DFT results

[PBE] rhombohedral Ti2CN in R-3m, (11-20) facet, film thickness 6.1 Å: vacuum work function = 3.7 eV
[PBE+D3(BJ)] CuAu-ordered Al0.5Ga0.5N in P-4m2, neutral N interstitial, supercell of 32 atoms: total magnetization of the cell = 1 Bohr magnetons, largest atomic spin magnetic moment = 0.522 Bohr magnetons